{"compound": "BiSbSe2Te", "space_group": "#11", "method": "LAK", "remark": "doubtful: it includes the strain energy of another functional's geometry", "E_form [eV per atom]": -0.15}
{"compound": "Al2SrGe2O8", "space_group": "#147", "method": "SevenNet-l3i5 (machine-learned potential)", "E_form [eV per atom]": -2.47}
{"compound": "YLaS2", "space_group": "#166", "method": "MS-PBEl", "remark": "doubtful: it includes the strain energy of another functional's geometry", "E_form [eV per atom]": -2.11}
{"compound": "Al5Cu5Co2", "space_group": "#156", "method": "SevenNet-l3i5 (machine-learned potential)", "E_form [eV per atom]": -0.11}